1. C1 N3 Zr6 in R3, (0001) biaxial strain, ε = -1.5%: r2SCAN strain perpendicular to the (0001) plane 0.978 %